Calculated properties

As3 P2 Sb1 Sc3 Y3 in Cm was studied in PBEsol, where its formation energy equals -1.42 eV per atom.
Pd1 Ta5(110) surface in P4/mmm (4.6 Å film) was studied in HSE06, where its calculated energy gap equals 0.00 eV.
Within LDA, the (001) surface of Ti2Ge in I4/mmm (14.3 Å film) is found to have a calculated energy gap of 0.00 eV.
A mercury-on-aluminum substitution (HgAl) (next to 4 As) in Al4 As3 Ga2 N3 in P3m1 (1 in 12) was studied in r2SCAN, where its lattice constant a equals 3.534 Å, its unit-cell parameter c equals 18.02 Å, its average distance from the dopant site to its 4 nearest neighbors equals 2.535 Å and its change in cell volume per atom equals 0.211 %.
Within PET-OMat-S (machine-learned potential), Bi1 Mg3 O15 Ti5 in P1 (far pair) is found to have a pair binding energy (negative = bound) of -0.484 eV.
Measurements on bulk Ce1 Si2 (ThSi2 type, I41/amd) find a band gap of 0 eV (a metal, no gap). Ce1 Si2(110) surface in I41/amd (8.6 Å film) was studied in HSE06, where its calculated energy gap equals 0.00 eV.
Within r2SCAN, Au2 In1 Sn1(11-20) surface in R3m (7.9 Å film) is found to have a near-Fermi-level density of states (DOS, window half-width ≈ 0.2 eV) of 0.364 states/eV per atom.
In the lab, O1 Zn1 (P63mc) shows an ionisation energy of 7.82 eV (photothreshold). O1 Zn1(010) surface in Pbca (9.6 Å film) was studied in optB88-vdW, where its IP equals 6.08 eV.
The (100) surface of Y3CuO in Cmcm (5.3 Å film) was studied in MACE-MPA-0 (machine-learned potential), where its surface energy equals 0.96 J/m2.
Within PET-MAD-S 1.6 (machine-learned potential), a neutral selenium vacancy (VSe) (site 3 of 4) in Sb1 Se2 Tl1 in P1 (32-atom cell, from the pure elements) is found to have a defect formation energy of 1.52 eV.
The (100) surface of CaPt2AlGe in P4/nmm (6.1 Å film) was studied in HSE06 (remark: doubtful: it includes the strain energy of another functional's geometry), where its surface energy equals 1.07 J/m2.
A neutral nitrogen vacancy (VN) in N1 O1 Zr3 in R-3 (30-atom cell, from the pure elements) was studied in LDA (remark: doubtful: it includes the strain energy of another functional's geometry), where its defect formation energy equals 4.42 eV.